Calculated properties

LaZnSiSb in Cmcm, orthorhombic was studied in r2SCAN+rVV10, where its volumetric mass density equals 5.50 g/cm^3, its formation energy with respect to competing phases equals 217 meV atom⁻¹, its cohesive energy of the solid equals 3.94 eV per atom and its total density of states (TDOS) at EF equals 0.29 per eV per atom.